Computed values

Q: What does DFT-r2SCAN give for the titanium nickel palladium germanide Ti₃NiPd₂Ge₃ (No. 38) (+4.5% uniaxial strain along [100], other dimensions held)?
A: The mean distance to the nearest neighbour is 2.505 Å, the shortest distance from Pd to its first shell of neighbours is 2.490 Å and the longest distance from Pd to its first shell of neighbours is 3.111 Å.

Q: What does DFT-PBEsol give for Br5 Cl1 Rb2 Ru1 (No. 107) (on the lattice of Cs2RuClBr5)?
A: The mean distance to the nearest neighbour is 2.714 Å and the mean distance from the Rb site to its 12 nearest neighbours is 3.708 Å.

Q: What does DFT-HSE06 give for K2ZnCl4 (I4/mmm) (on the lattice of Rb2ZnCl4)?
A: The mean distance to the nearest neighbour is 2.715 Å and the mean distance from the K site to its 9 nearest neighbours is 3.449 Å.

Task: estimate the DFT-r2SCAN result for AgSn₂ intermetallic (No. 140) (remark: doubtful: the k-mesh, or the interpolation on it, may be too coarse).
Answer: mean distance to the nearest neighbour 2.971 Å, lattice constant a 7.052 Å and lattice constant c 5.720 Å